DFT results

ZnIrLa2 (Amm2, No. 38) | r²SCAN | unscreened Drude plasma energy: 3.57 eV | smallest eigenvalue of the unscreened plasma frequency tensor: 3.12 eV | lowest plasmon energy: 12.22 eV | total solar absorptance of an opaque surface: 42 % | light transmittance τv of a 10 nm layer: 27 % | width of the hyperbolic region: 0.00 eV